Calculated properties

- 4H-SiC (space group P63mc), S on C's site next to interstitial N, 4H polytype, charge -1, Cs symmetry, local vibrational mode: the only one: r2SCAN harmonic ¹⁴N → ¹⁵N isotope shift for the defect N atom -18.2 cm-1
- HfO2 (space group Pca2_1), silicon atom occupying a hafnium lattice site paired with an aluminum atom occupying a hafnium lattice site, charge -1, C1 symmetry, local vibrational mode: the 3rd highest of 3: r2SCAN (remark: its lab check passed, but had no case like this; may lie within the host's longitudinal optical band) harmonic vibrational frequency shift on substituting ³⁰Si for the defect's ²⁸Si -10.5 cm-1, ¹⁶O → ¹⁸O isotope shift of the harmonic frequency for an O atom 1.67 Å from the defect Si atom -12.3 cm-1
- wurtzite GaN (space group P63mc), Mg on Ga's site next to Mn on Ga's site, charge -1, Cs symmetry, local vibrational mode: the 3rd highest of 4, in a phonon gap: r2SCAN (remark: its lab check passed, but had no case like this) change in harmonic vibrational wavenumber when magnesium-26 replaces magnesium-24 in the defect center -5.0 cm-1
- A-La2O3, oxygen interstitial paired with a hydrogen interstitial defect, charge -1, at a 6-fold site of O, C2h symmetry, local vibrational mode: the 2nd highest of 5, an asymmetric O-H-O stretch: r2SCAN (remark: the structure may be metastable in r2SCAN) harmonic frequency shift on replacing the defect's hydrogen with deuterium -345.3 cm-1, harmonic H/D frequency ratio with the defect's H replaced by D 1.378